Computed values

When trigonal YCo2ZnGe2 [P-3m1, No. 164] is calculated with r²SCAN, the calculated E_g is 0.00 eV. We ran HSE06 on rhombohedral Cu2Mn3TiS8 [R-3m, No. 166] and found that its calculated E_g is 0.00 eV. When TlCuIrBr6 [C2] is calculated with HSE06, the calculated E_g is 1.22 eV. We ran HSE06 on monoclinic Ag4Te2Se [C2/m, No. 12] and found that its calculated E_g is 0.00 eV. We ran HSE06 on tetragonal K5IBr4 [I4/mmm, No. 139] and found that its calculated E_g is 5.13 eV. When tetragonal Sr8AuSb5 [I-4, No. 82] is calculated with HSE06, the calculated E_g is 1.23 eV. We ran HSE06 on tetragonal CoNiCu [P4/nmm, No. 129] and found that its calculated E_g is 0.00 eV. We ran HSE06 on triclinic C7H10N2O2 [P-1, No. 2] and found that its calculated E_g is 4.48 eV. We ran HSE06 on cubic MgTiRhGa [F-43m, No. 216] and found that its calculated E_g is 1.13 eV. When monoclinic Rb2PbThSe4 [P2/m, No. 10] is calculated with HSE06, the calculated E_g is 2.23 eV. When triclinic C8H12N6O3 [P-1, No. 2] is calculated with HSE06, the calculated E_g is 4.30 eV. When lammerite (Cu3(AsO4)2) [P2_1/c, No. 14] is calculated with HSE06, the calculated E_g is 3.87 eV. We ran r²SCAN on tetragonal BaMnNiAs2 [I-4m2, No. 119] and found that its calculated E_g is 0.00 eV. When monoclinic C8H6N2O [P2_1/c, No. 14] is calculated with r2SCAN+rVV10, the calculated E_g is 3.21 eV. We ran GW (G0W0@r2SCAN) on orthorhombic Sr3As4 [Fdd2, No. 43] and found that its calculated E_g is 1.33 eV. We ran r²SCAN on tetragonal Ni2AuIn [I-4m2, No. 119] and found that its calculated E_g is 0.00 eV.